{"formula": "3C-SiC", "sg": "F4̄3m, cubic", "case": "Mg in an interstitial position (Mgᵢ)", "xc": "DD-RSH-CAM", "nearest-neighbour Mg–C distance, charge state +2 [Å]": 1.94}